Calculated properties

Task: estimate the r²SCAN result for the Σ57(445)[1$\bar{1}$0] STGB in bcc W.
Answer: distance from the center of the largest interstitial hole to the nearest nucleus 2.22 Å

Q: What does r²SCAN give for the Σ39 (111) twist grain boundary in fcc Cu?
A: The distance from the center of the largest interstitial hole to the nearest nucleus is 1.79 Å.